Relaxed structures from a DFT study of P on C's site at the C core of the basal 90° Shockley partial in SiC (P63mc)

They can include metastable forms and reference structures, such as a clean host or a free molecule. Learned potentials proposed many of the starting structures, and made any amorphous part.

The defect in the dipole's cell (C447PSi448, charge +1), relaxed in r2SCAN:
896
Lattice="19.5527 -20.1928 -1.5565 17.7566 20.1928 1.5522 0 0 12.3107" pbc="T T T"
C 8.894 -5.509 -0.064
C 17.576 -17.965 -0.013
Si 19.365 -17.341 -0.008
C 19.453 -15.449 -0.01
Si 15.938 -14.796 -0.01
Si 21.239 -14.821 -0.011
C 15.97 -12.905 -0.011
C 21.283 -12.92 -0.012
Si 14.206 -12.277 -0.011
Si 19.511 -12.287 -0.011
Si 24.851 -12.305 -0.019
C 14.206 -10.403 -0.012
C 19.521 -10.396 -0.011
C 24.865 -10.396 -0.014
Si 12.431 -9.796 -0.014
Si 17.743 -9.766 -0.011
Si 23.083 -9.753 -0.012
Si 28.433 -9.757 -0.015
C 12.415 -7.921 -0.02
C 17.722 -7.873 -0.01
C 23.076 -7.844 -0.01
C 28.442 -7.83 -0.009
Si 8.885 -7.362 -0.035
Si 14.176 -7.288 -0.012
Si 19.492 -7.241 -0.01
Si 24.858 -7.196 -0.008
Si 30.234 -7.204 -0.017
C 14.136 -5.409 -0.01
C 19.439 -5.351 -0.008
C 24.83 -5.285 -0.003
C 30.26 -5.288 -0.02
Si 10.649 -4.894 -0.021
Si 5.399 -4.823 -0.026
Si 15.883 -4.753 -0.008
Si 21.204 -4.706 -0.009
Si 32.079 -4.689 -0.011
Si 26.619 -4.617 0.031
C 10.66 -3.056 -0.015
C 5.475 -2.935 -0.028
C 15.785 -2.861 -0.002
C 21.089 -2.811 -0.012
C 32.161 -2.783 -0.016
Si 14.008 -2.263 -0.002
Si 3.772 -2.241 0.003
Si 19.272 -2.198 -0.006
Si 24.643 -2.115 0.012
Si 30.373 -2.107 -0.028
C 13.826 -0.373 0.016
C 19.061 -0.313 -0.004
C 36.004 -0.304 -0.006
Si 12.06 0.219 0.038
C 26.564 -2.683 0.091
C 4.015 -0.344 0.052
Si 5.851 0.258 0.077
Si 27.169 0.537 0.371
Si 9.576 0.321 0.968
Si 8.023 -4.899 1.448
C 8.059 -3.036 1.358
Si 25.079 0.535 1.403
C 8.99 2.136 1.387
C 20.227 -17.98 1.534
Si 22.032 -17.359 1.538
C 22.117 -15.465 1.53
C 16.805 -15.433 1.528
Si 18.582 -14.807 1.528
Si 23.915 -14.846 1.523
C 13.326 -12.883 1.528
C 18.623 -12.912 1.527
C 23.952 -12.937 1.522
Si 16.856 -12.282 1.527
Si 22.176 -12.293 1.526
C 11.55 -10.412 1.527
C 16.861 -10.399 1.527
C 22.191 -10.393 1.527
C 27.539 -10.406 1.523
Si 9.774 -9.812 1.524
Si 15.086 -9.779 1.527
Si 20.408 -9.761 1.528
Si 25.76 -9.751 1.525
C 9.767 -7.945 1.512
C 15.065 -7.895 1.526
C 20.392 -7.862 1.529
C 25.762 -7.83 1.529
Si 11.535 -7.337 1.523
Si 16.827 -7.259 1.529
Si 22.168 -7.225 1.529
Si 27.548 -7.185 1.535
C 6.25 -5.46 1.516
C 11.517 -5.474 1.523
C 16.776 -5.373 1.531
C 22.12 -5.33 1.531
C 27.557 -5.267 1.547
Si 13.251 -4.794 1.527
Si 18.531 -4.727 1.531
Si 23.893 -4.675 1.533
Si 29.384 -4.655 1.533
C 2.884 -2.871 1.542
C 13.177 -2.899 1.536
C 18.417 -2.834 1.533
C 23.777 -2.781 1.535
C 29.453 -2.758 1.533
Si 6.334 -2.393 1.516
Si 11.411 -2.32 1.514
Si 16.619 -2.219 1.541
Si 21.942 -2.175 1.532
Si 33.113 -2.173 1.528
C 21.695 -0.293 1.53
C 33.357 -0.281 1.501
Si 19.898 0.328 1.539
Si 35.155 0.337 1.525
Si 29.924 0.395 1.525
C 14.384 2.176 1.549
C 19.726 2.22 1.541
Si 5.171 2.804 1.543
Si 10.774 2.79 1.515
Si 16.159 2.823 1.544
Si 21.471 2.865 1.539
Si 31.856 2.894 1.544
C 5.246 4.7 1.537
C 10.695 4.677 1.53
C 16.069 4.712 1.541
C 21.396 4.75 1.545
C 31.92 4.779 1.544
Si 7.052 5.316 1.509
Si 12.478 5.327 1.539
Si 17.841 5.356 1.542
Si 28.426 5.457 1.549
C 7.077 7.233 1.528
C 12.446 7.232 1.54
C 17.798 7.251 1.543
C 23.118 7.282 1.547
C 28.426 7.322 1.543
Si 10.656 7.86 1.537
Si 16.014 7.871 1.542
Si 21.342 7.886 1.544
Si 26.651 7.913 1.549
C 10.658 9.775 1.542
C 16.006 9.765 1.544
C 21.328 9.765 1.543
C 26.644 9.775 1.539
Si 14.229 10.404 1.544
Si 19.556 10.394 1.544
Si 24.867 10.379 1.541
C 24.866 12.25 1.536
C 14.25 12.31 1.547
C 19.569 12.286 1.545
Si 16.038 12.93 1.547
Si 21.343 12.894 1.542
C 16.093 14.824 1.549
C 21.383 14.777 1.543
Si 17.887 15.448 1.55
Si 27.66 -2.092 1.607
C 11.202 -0.42 1.558
C 1.332 -0.318 1.551
C 16.401 -0.332 1.558
Si 3.129 0.304 1.565
Si 14.587 0.284 1.582
C 3.347 2.194 1.552
C 30.082 2.288 1.559
C 24.911 2.387 1.551
Si 26.662 2.991 1.602
C 26.665 4.847 1.574
Si 23.147 5.403 1.551
C 18 17.346 1.555
Si 16.25 17.994 1.552
C 6.561 -0.522 1.695
C 28.154 -0.239 1.737
P 8.233 -0.472 2.412
Si 8.883 -7.35 3.046
C 8.88 -5.48 3.022
Si 8.842 -2.55 2.954
Si 24.684 -2.119 3.044
C 24.411 -0.237 3
C 30.817 -0.249 3.015
Si 22.557 0.36 3.048
Si 7.939 2.73 2.98
C 7.955 4.644 3.026
C 17.572 -17.964 3.066
Si 19.361 -17.34 3.07
C 19.45 -15.448 3.067
Si 15.948 -14.782 3.067
Si 21.237 -14.82 3.067
C 15.977 -12.898 3.067
C 21.281 -12.919 3.065
Si 14.209 -12.279 3.069
Si 19.509 -12.287 3.066
Si 24.853 -12.307 3.059
C 14.208 -10.406 3.067
C 19.52 -10.396 3.067
C 24.867 -10.397 3.064
Si 12.434 -9.8 3.065
Si 17.742 -9.767 3.067
Si 23.084 -9.754 3.066
Si 28.432 -9.756 3.065
C 12.42 -7.93 3.06
C 17.721 -7.875 3.068
C 23.077 -7.844 3.068
C 28.441 -7.829 3.074
Si 14.177 -7.288 3.063
Si 19.491 -7.242 3.068
Si 24.859 -7.197 3.068
Si 30.234 -7.204 3.076
C 14.136 -5.408 3.064
C 19.437 -5.352 3.07
C 24.832 -5.288 3.069
C 30.262 -5.288 3.084
Si 10.641 -4.868 3.05
Si 5.404 -4.829 3.07
Si 15.879 -4.748 3.07
Si 21.202 -4.708 3.07
Si 32.086 -4.696 3.075
Si 26.622 -4.619 3.075
C 10.613 -2.974 3.055
C 5.491 -2.943 3.081
C 15.774 -2.854 3.076
C 21.083 -2.816 3.07
C 32.181 -2.802 3.079
C 26.572 -2.687 3.078
Si 3.771 -2.252 3.086
Si 13.986 -2.25 3.084
Si 19.269 -2.199 3.073
Si 30.41 -2.111 3.07
C 3.938 -0.35 3.12
C 13.7 -0.366 3.136
C 19.05 -0.315 3.072
C 35.994 -0.302 3.076
Si 0.492 0.322 3.095
Si 17.255 0.311 3.085
Si 32.56 0.361 3.053
C 6.061 2.131 3.069
C 11.658 2.127 3.087
C 17.072 2.204 3.08
C 22.355 2.247 3.08
C 32.708 2.255 3.077
C 27.526 2.377 3.148
Si 13.46 2.787 3.09
Si 18.828 2.844 3.078
Si 24.071 2.929 3.101
Si 34.482 2.871 3.077
Si 29.276 2.999 3.093
C 13.379 4.684 3.08
C 18.742 4.73 3.08
C 24.03 4.801 3.101
C 29.299 4.851 3.083
Si 9.762 5.29 3.066
Si 15.161 5.338 3.082
Si 20.502 5.373 3.082
Si 25.783 5.444 3.107
Si 31.069 5.435 3.082
C 9.758 7.213 3.075
C 15.123 7.24 3.082
C 20.463 7.262 3.082
C 25.769 7.311 3.091
Si 7.977 7.87 3.07
Si 13.336 7.866 3.082
Si 18.683 7.878 3.082
Si 23.994 7.901 3.086
Si 29.311 7.916 3.083
C 13.332 9.77 3.083
C 18.671 9.765 3.082
C 23.983 9.769 3.08
Si 11.553 10.423 3.081
Si 16.898 10.399 3.083
Si 22.21 10.387 3.081
C 11.568 12.345 3.085
C 16.917 12.297 3.085
C 22.214 12.269 3.081
Si 18.697 12.916 3.084
Si 23.987 12.86 3.074
Si 13.365 12.952 3.084
C 18.751 14.807 3.087
C 13.41 14.852 3.086
Si 20.533 15.424 3.085
Si 15.219 15.467 3.088
C 15.325 17.365 3.089
Si 18.902 17.978 3.095
Si 11.825 0.228 3.176
Si 5.701 0.258 3.165
Si 27.874 0.565 3.443
C 8.051 -3.043 4.535
Si 8.325 0.325 4.493
Si 29.967 0.54 4.473
C 8.794 2.14 4.545
C 20.226 -17.978 4.608
Si 22.029 -17.355 4.613
C 22.116 -15.462 4.604
C 16.803 -15.434 4.606
Si 18.581 -14.808 4.607
Si 23.914 -14.843 4.599
C 13.323 -12.89 4.607
C 18.622 -12.913 4.606
C 23.952 -12.935 4.598
Si 16.856 -12.281 4.607
Si 22.176 -12.292 4.603
C 11.551 -10.412 4.604
C 16.86 -10.398 4.607
C 22.191 -10.393 4.605
C 27.538 -10.406 4.6
Si 9.774 -9.814 4.6
Si 15.086 -9.777 4.605
Si 20.409 -9.76 4.605
Si 25.759 -9.75 4.603
C 9.767 -7.948 4.586
C 15.064 -7.892 4.604
C 20.394 -7.86 4.607
C 25.761 -7.828 4.608
Si 11.533 -7.335 4.593
Si 16.826 -7.258 4.606
Si 22.171 -7.222 4.607
Si 27.544 -7.176 4.613
C 6.252 -5.473 4.601
C 11.514 -5.47 4.589
C 16.774 -5.372 4.608
C 22.127 -5.325 4.608
C 27.534 -5.243 4.625
Si 8.016 -4.904 4.577
Si 13.255 -4.803 4.605
Si 18.53 -4.727 4.609
Si 23.905 -4.668 4.606
Si 29.338 -4.603 4.609
C 2.884 -2.867 4.625
C 13.187 -2.919 4.614
C 18.414 -2.834 4.611
C 23.811 -2.765 4.598
C 29.336 -2.63 4.605
Si 11.424 -2.371 4.633
Si 6.374 -2.311 4.618
Si 16.617 -2.218 4.615
Si 21.953 -2.172 4.602
Si 33.124 -2.174 4.61
C 1.345 -0.317 4.645
C 16.409 -0.331 4.621
C 21.696 -0.293 4.578
C 33.357 -0.282 4.607
Si 14.602 0.287 4.638
Si 19.897 0.328 4.6
Si 35.153 0.338 4.618
Si 25.12 0.387 4.599
C 3.362 2.19 4.637
C 14.4 2.18 4.621
C 19.722 2.22 4.615
C 24.958 2.285 4.632
C 30.139 2.391 4.622
Si 10.696 2.707 4.611
Si 5.193 2.792 4.634
Si 16.166 2.826 4.619
Si 21.464 2.865 4.616
Si 31.889 2.936 4.618
C 10.658 4.631 4.612
C 5.254 4.691 4.617
C 16.074 4.714 4.619
C 21.394 4.751 4.621
C 26.662 4.834 4.649
C 31.94 4.808 4.619
Si 7.06 5.304 4.591
Si 12.458 5.304 4.617
Si 17.843 5.357 4.619
Si 23.141 5.416 4.627
Si 28.426 5.446 4.632
C 7.08 7.226 4.605
C 12.437 7.22 4.618
C 17.8 7.252 4.621
C 23.114 7.29 4.625
C 28.426 7.315 4.624
Si 10.654 7.861 4.615
Si 16.015 7.872 4.62
Si 21.339 7.889 4.622
Si 26.651 7.911 4.627
C 10.658 9.776 4.619
C 16.007 9.766 4.621
C 21.326 9.766 4.62
C 26.644 9.773 4.617
Si 14.23 10.407 4.621
Si 19.556 10.395 4.621
Si 24.868 10.38 4.618
C 14.25 12.313 4.623
C 19.569 12.286 4.623
C 24.867 12.253 4.613
Si 16.038 12.931 4.624
Si 21.343 12.893 4.621
C 16.093 14.825 4.626
C 21.385 14.777 4.623
Si 17.887 15.45 4.627
C 17.999 17.349 4.633
Si 16.247 17.994 4.63
Si 27.38 -2.064 4.673
C 6.579 -0.398 4.693
Si 3.153 0.301 4.676
Si 26.668 2.973 4.676
C 11.019 -0.537 4.834
C 26.894 -0.232 4.799
C 9.49 -0.56 5.557
Si 8.976 -2.396 5.994
C 17.575 -17.965 6.142
Si 19.363 -17.34 6.147
C 19.452 -15.448 6.145
Si 15.937 -14.795 6.145
Si 21.238 -14.82 6.144
C 15.97 -12.905 6.145
C 21.282 -12.919 6.143
Si 14.206 -12.277 6.144
Si 19.51 -12.286 6.144
Si 24.849 -12.302 6.137
C 14.206 -10.403 6.143
C 19.521 -10.395 6.144
C 24.864 -10.394 6.142
Si 12.431 -9.796 6.143
Si 17.743 -9.766 6.144
Si 23.083 -9.752 6.143
Si 28.433 -9.756 6.14
C 12.415 -7.921 6.14
C 17.722 -7.873 6.145
C 23.076 -7.843 6.146
C 28.442 -7.829 6.147
Si 8.886 -7.367 6.127
Si 14.175 -7.287 6.144
Si 19.492 -7.241 6.145
Si 24.858 -7.196 6.147
Si 30.234 -7.203 6.139
C 8.894 -5.517 6.104
C 14.134 -5.408 6.147
C 19.439 -5.351 6.147
C 30.259 -5.287 6.135
Si 10.648 -4.896 6.14
Si 5.403 -4.82 6.138
Si 15.88 -4.75 6.148
Si 21.204 -4.706 6.146
Si 32.079 -4.688 6.144
C 10.655 -3.06 6.149
C 5.486 -2.929 6.14
C 21.089 -2.811 6.143
C 32.161 -2.783 6.139
Si 19.271 -2.198 6.148
Si 30.372 -2.107 6.127
C 19.06 -0.313 6.15
C 24.235 -0.261 6.103
C 30.639 -0.216 6.08
Si 22.492 0.351 6.128
Si 32.492 0.371 6.125
C 11.692 2.123 6.143
Si 7.944 2.765 6.123
C 7.953 4.668 6.137
Si 9.761 5.296 6.149
Si 7.977 7.87 6.148
C 24.83 -5.285 6.152
Si 26.619 -4.617 6.186
C 15.779 -2.858 6.155
C 26.564 -2.683 6.247
Si 13.997 -2.255 6.158
Si 3.781 -2.241 6.169
Si 24.643 -2.115 6.167
C 13.789 -0.367 6.179
C 4.041 -0.345 6.229
C 36.004 -0.304 6.151
Si 11.998 0.23 6.222
Si 0.487 0.324 6.171
Si 17.249 0.311 6.162
C 6.095 2.146 6.189
C 17.071 2.204 6.16
C 22.346 2.246 6.151
C 32.696 2.256 6.156
C 27.514 2.354 6.227
Si 13.473 2.798 6.153
Si 18.829 2.841 6.157
Si 24.066 2.934 6.154
Si 29.267 2.946 6.176
Si 34.477 2.868 6.158
C 13.384 4.69 6.155
C 18.742 4.729 6.159
C 24.028 4.803 6.159
C 29.293 4.819 6.169
Si 15.164 5.341 6.156
Si 20.502 5.372 6.16
Si 25.782 5.441 6.181
Si 31.063 5.424 6.16
C 9.759 7.218 6.153
C 15.124 7.241 6.158
C 20.463 7.262 6.161
C 25.769 7.309 6.168
Si 13.336 7.864 6.156
Si 18.684 7.878 6.16
Si 23.994 7.901 6.163
Si 29.311 7.917 6.16
C 13.334 9.767 6.158
C 18.671 9.765 6.16
C 23.983 9.769 6.158
Si 11.555 10.418 6.159
Si 16.898 10.399 6.161
Si 22.209 10.386 6.159
C 11.574 12.333 6.163
C 16.917 12.298 6.162
C 22.214 12.266 6.159
Si 13.368 12.95 6.164
Si 18.697 12.917 6.162
Si 23.987 12.853 6.155
C 13.416 14.848 6.168
C 18.75 14.808 6.165
Si 20.533 15.426 6.166
Si 15.222 15.466 6.167
C 15.332 17.364 6.17
Si 18.903 17.979 6.177
Si 5.906 0.248 6.292
Si 27.169 0.537 6.526
Si 9.423 0.212 7.388
C 8.069 -3.032 7.528
Si 8.028 -4.886 7.619
Si 25.079 0.535 7.559
C 8.97 2.104 7.579
C 20.225 -17.979 7.688
Si 22.03 -17.357 7.691
C 22.115 -15.463 7.684
C 16.805 -15.432 7.683
Si 18.581 -14.807 7.683
Si 23.913 -14.843 7.677
C 13.326 -12.884 7.684
C 18.623 -12.912 7.683
C 23.951 -12.935 7.677
Si 16.856 -12.282 7.682
Si 22.175 -12.291 7.681
C 11.55 -10.413 7.683
C 16.861 -10.399 7.682
C 22.19 -10.392 7.682
C 27.54 -10.404 7.679
Si 9.774 -9.813 7.681
Si 15.086 -9.779 7.682
Si 20.408 -9.761 7.683
Si 25.759 -9.75 7.681
C 9.768 -7.948 7.671
C 15.066 -7.895 7.681
C 20.392 -7.861 7.684
C 25.762 -7.83 7.685
Si 11.533 -7.331 7.683
Si 16.828 -7.258 7.684
Si 22.168 -7.224 7.685
Si 27.548 -7.185 7.69
C 6.256 -5.459 7.673
C 11.513 -5.467 7.686
C 16.776 -5.372 7.686
C 22.12 -5.33 7.686
C 27.557 -5.267 7.702
Si 13.248 -4.791 7.685
Si 18.531 -4.727 7.686
Si 23.893 -4.675 7.688
Si 29.383 -4.655 7.688
C 2.884 -2.872 7.698
C 13.174 -2.898 7.696
C 18.418 -2.833 7.687
C 23.777 -2.781 7.69
C 29.453 -2.758 7.689
Si 6.368 -2.362 7.684
Si 11.405 -2.314 7.684
Si 16.619 -2.218 7.694
Si 21.942 -2.175 7.687
Si 33.112 -2.173 7.683
C 11.17 -0.421 7.749
C 1.337 -0.317 7.707
C 16.401 -0.331 7.708
C 21.696 -0.293 7.684
C 33.355 -0.281 7.656
Si 3.139 0.305 7.726
Si 14.585 0.286 7.731
Si 19.899 0.328 7.693
Si 35.153 0.337 7.68
Si 29.924 0.395 7.68
C 3.347 2.196 7.708
C 14.387 2.178 7.703
C 19.727 2.221 7.695
C 30.082 2.288 7.714
C 24.911 2.387 7.706
Si 5.172 2.804 7.704
Si 10.759 2.767 7.673
Si 16.16 2.823 7.699
Si 21.471 2.865 7.694
Si 31.856 2.894 7.7
C 5.245 4.703 7.693
C 10.689 4.665 7.687
C 16.07 4.713 7.697
C 21.397 4.75 7.7
C 26.665 4.847 7.729
C 31.92 4.779 7.699
Si 7.049 5.326 7.671
Si 12.473 5.321 7.695
Si 17.841 5.356 7.697
Si 23.148 5.403 7.706
Si 28.426 5.456 7.704
C 7.074 7.24 7.685
C 12.444 7.23 7.696
C 17.798 7.251 7.698
C 23.118 7.282 7.703
C 28.426 7.321 7.699
Si 10.656 7.86 7.694
Si 16.014 7.871 7.698
Si 21.342 7.886 7.7
Si 26.651 7.913 7.704
C 10.658 9.776 7.697
C 16.006 9.765 7.699
C 21.328 9.764 7.699
C 26.644 9.775 7.695
Si 14.229 10.404 7.699
Si 19.557 10.395 7.699
Si 24.867 10.378 7.697
C 24.866 12.247 7.693
C 14.25 12.309 7.702
C 19.57 12.286 7.7
Si 16.038 12.929 7.702
Si 21.344 12.895 7.699
C 16.093 14.824 7.705
C 21.386 14.779 7.7
Si 17.887 15.448 7.706
C 18 17.345 7.712
Si 16.25 17.994 7.709
Si 27.66 -2.092 7.763
Si 26.662 2.991 7.757
C 6.739 -0.524 7.91
C 28.154 -0.239 7.893
C 8.267 -0.526 8.621
Si 8.809 -2.359 9.065
Si 7.935 2.734 9.129
C 17.571 -17.964 9.222
Si 19.36 -17.34 9.225
C 19.45 -15.447 9.223
Si 15.948 -14.782 9.223
Si 21.236 -14.819 9.222
C 15.977 -12.898 9.223
C 21.281 -12.919 9.22
Si 14.209 -12.279 9.224
Si 19.509 -12.287 9.222
Si 24.852 -12.305 9.214
C 14.208 -10.406 9.222
C 19.52 -10.395 9.222
C 24.866 -10.396 9.219
Si 12.434 -9.799 9.22
Si 17.742 -9.768 9.222
Si 23.083 -9.753 9.221
Si 28.433 -9.756 9.22
C 12.421 -7.929 9.216
C 17.722 -7.875 9.223
C 23.077 -7.844 9.223
C 28.441 -7.829 9.23
Si 8.884 -7.346 9.203
Si 14.178 -7.288 9.218
Si 19.491 -7.242 9.223
Si 24.859 -7.197 9.224
Si 30.234 -7.203 9.231
C 8.88 -5.482 9.18
C 14.139 -5.41 9.218
C 19.438 -5.353 9.225
C 24.832 -5.288 9.224
C 30.261 -5.288 9.24
Si 5.405 -4.822 9.221
Si 10.621 -4.837 9.205
Si 15.881 -4.749 9.224
Si 21.202 -4.708 9.225
Si 32.086 -4.696 9.23
Si 26.622 -4.619 9.231
C 5.492 -2.941 9.229
C 10.577 -2.939 9.211
C 15.78 -2.855 9.23
C 21.084 -2.816 9.225
C 32.18 -2.802 9.234
C 26.572 -2.688 9.234
Si 13.995 -2.251 9.236
Si 3.777 -2.25 9.236
Si 19.27 -2.2 9.227
Si 24.684 -2.119 9.199
Si 30.41 -2.111 9.226
C 19.053 -0.316 9.225
C 35.992 -0.302 9.229
C 24.411 -0.237 9.156
C 30.817 -0.249 9.171
Si 0.489 0.323 9.246
Si 17.259 0.311 9.235
Si 22.556 0.36 9.203
Si 32.559 0.361 9.208
C 6.063 2.133 9.223
C 11.67 2.121 9.239
C 17.074 2.204 9.235
C 22.355 2.247 9.236
C 32.708 2.255 9.232
Si 13.462 2.787 9.242
Si 18.829 2.844 9.232
Si 34.481 2.871 9.232
Si 29.276 2.998 9.249
C 7.951 4.651 9.183
C 13.38 4.683 9.235
C 18.742 4.731 9.235
C 29.3 4.851 9.239
Si 9.758 5.287 9.22
Si 15.161 5.338 9.237
Si 20.502 5.374 9.237
Si 31.069 5.435 9.238
C 9.757 7.212 9.231
C 15.123 7.24 9.237
C 20.463 7.262 9.238
C 25.769 7.31 9.247
Si 7.977 7.872 9.226
Si 13.335 7.864 9.237
Si 18.684 7.878 9.237
Si 23.994 7.901 9.242
Si 29.311 7.915 9.238
C 13.332 9.769 9.238
C 18.671 9.765 9.238
C 23.983 9.768 9.236
Si 11.553 10.423 9.237
Si 16.898 10.399 9.238
Si 22.21 10.387 9.237
C 11.568 12.345 9.241
C 16.917 12.297 9.24
C 22.216 12.269 9.236
Si 18.697 12.916 9.24
Si 23.989 12.863 9.231
Si 13.365 12.952 9.24
C 18.75 14.807 9.243
C 13.41 14.852 9.241
Si 20.533 15.425 9.241
Si 15.218 15.467 9.243
C 15.324 17.365 9.244
C 13.722 -0.366 9.287
C 3.966 -0.35 9.265
Si 5.756 0.242 9.298
Si 11.859 0.221 9.328
C 27.526 2.377 9.304
Si 24.071 2.929 9.256
C 24.03 4.801 9.256
Si 25.783 5.444 9.263
Si 18.904 17.978 9.251
Si 27.874 0.565 9.598
Si 8.333 0.226 10.418
Si 29.967 0.54 10.629
C 9.768 -7.948 10.74
Si 11.532 -7.328 10.745
C 11.512 -5.46 10.737
Si 8.021 -4.871 10.713
C 8.057 -3.003 10.657
C 21.696 -0.293 10.734
C 8.789 2.09 10.655
Si 10.688 2.692 10.746
Si 7.057 5.307 10.742
C 20.226 -17.978 10.763
Si 22.029 -17.356 10.765
C 22.116 -15.463 10.76
C 16.803 -15.435 10.762
Si 18.581 -14.809 10.763
Si 23.914 -14.844 10.752
C 13.323 -12.89 10.763
C 18.622 -12.913 10.762
C 23.952 -12.935 10.753
Si 16.856 -12.282 10.762
Si 22.176 -12.292 10.758
C 11.551 -10.413 10.759
C 16.861 -10.398 10.762
C 22.191 -10.393 10.76
C 27.538 -10.407 10.756
Si 9.775 -9.813 10.755
Si 15.086 -9.777 10.76
Si 20.409 -9.76 10.761
Si 25.76 -9.75 10.759
C 15.065 -7.893 10.759
C 20.394 -7.86 10.762
C 25.761 -7.828 10.763
Si 16.828 -7.258 10.761
Si 22.171 -7.222 10.762
Si 27.544 -7.176 10.769
C 6.258 -5.464 10.753
C 16.776 -5.373 10.763
C 22.127 -5.325 10.763
C 27.534 -5.243 10.781
Si 13.257 -4.806 10.757
Si 18.532 -4.728 10.764
Si 23.905 -4.668 10.762
Si 29.338 -4.603 10.765
C 2.881 -2.868 10.773
C 13.197 -2.925 10.764
C 18.418 -2.835 10.766
C 23.811 -2.766 10.754
C 29.336 -2.63 10.761
Si 11.437 -2.376 10.77
Si 6.372 -2.303 10.763
Si 16.623 -2.219 10.769
Si 21.953 -2.173 10.757
Si 33.124 -2.174 10.765
Si 27.379 -2.064 10.829
C 6.594 -0.403 10.844
C 1.343 -0.317 10.791
C 16.422 -0.332 10.774
C 33.356 -0.282 10.763
Si 3.15 0.302 10.81
Si 14.624 0.287 10.783
Si 19.897 0.328 10.755
Si 35.152 0.338 10.773
Si 25.119 0.387 10.755
C 3.358 2.191 10.787
C 14.404 2.179 10.775
C 19.722 2.22 10.771
C 24.958 2.285 10.788
C 30.139 2.39 10.777
Si 5.189 2.793 10.778
Si 16.169 2.827 10.774
Si 21.464 2.865 10.772
Si 31.889 2.936 10.774
Si 26.668 2.972 10.831
C 10.655 4.622 10.765
C 5.251 4.693 10.77
C 16.074 4.715 10.774
C 21.394 4.751 10.776
C 26.662 4.833 10.805
C 31.94 4.808 10.775
Si 12.456 5.3 10.77
Si 17.844 5.357 10.774
Si 23.141 5.416 10.783
Si 28.426 5.446 10.787
C 7.078 7.229 10.76
C 12.436 7.217 10.773
C 17.8 7.252 10.776
C 23.114 7.29 10.78
C 28.426 7.314 10.779
Si 10.653 7.86 10.77
Si 16.015 7.872 10.775
Si 21.339 7.889 10.777
Si 26.651 7.911 10.783
C 10.658 9.775 10.774
C 16.007 9.766 10.776
C 21.327 9.767 10.776
C 26.644 9.772 10.773
Si 14.23 10.406 10.776
Si 19.556 10.395 10.777
Si 24.869 10.381 10.773
C 14.25 12.312 10.778
C 19.57 12.286 10.778
C 24.868 12.253 10.768
Si 16.038 12.93 10.779
Si 21.344 12.895 10.776
C 16.092 14.825 10.781
C 21.386 14.778 10.778
Si 17.886 15.45 10.782
C 17.997 17.348 10.787
Si 16.246 17.994 10.785
C 11.08 -0.54 10.954
C 26.894 -0.232 10.954
C 9.551 -0.543 11.569
Si 8.989 -2.381 12.117
C 30.64 -0.216 12.235
Si 7.94 2.745 12.232
C 24.234 -0.261 12.259
Si 0.487 0.323 12.321
Si 17.251 0.311 12.319
Si 22.492 0.351 12.284
Si 32.492 0.371 12.28
C 6.086 2.145 12.336
C 11.69 2.113 12.292
C 17.071 2.203 12.316
C 22.346 2.246 12.306
C 32.696 2.256 12.311
Si 13.477 2.796 12.305
Si 18.829 2.841 12.313
Si 24.066 2.934 12.31
Si 29.267 2.946 12.331
Si 34.478 2.868 12.314
C 7.952 4.656 12.279
C 13.383 4.688 12.31
C 18.742 4.729 12.314
C 24.028 4.803 12.314
C 29.293 4.819 12.325
Si 9.759 5.292 12.298
Si 15.164 5.34 12.311
Si 20.502 5.372 12.316
Si 25.782 5.441 12.337
Si 31.063 5.424 12.316
C 9.758 7.215 12.307
C 15.124 7.24 12.313
C 20.463 7.262 12.316
C 25.769 7.309 12.323
Si 7.977 7.869 12.302
Si 13.336 7.864 12.31
Si 18.684 7.878 12.315
Si 23.994 7.901 12.319
Si 29.311 7.917 12.315
C 13.334 9.767 12.313
C 18.671 9.765 12.315
C 23.983 9.769 12.313
Si 11.555 10.417 12.314
Si 16.898 10.399 12.316
Si 22.21 10.388 12.314
C 11.574 12.333 12.318
C 16.916 12.298 12.317
C 22.217 12.269 12.314
Si 13.368 12.95 12.319
Si 18.697 12.917 12.317
Si 23.991 12.861 12.308
C 13.416 14.848 12.323
C 18.749 14.808 12.319
Si 20.532 15.426 12.317
Si 15.221 15.466 12.322
C 15.331 17.364 12.325
Si 18.902 17.979 12.328
C 27.514 2.354 12.383
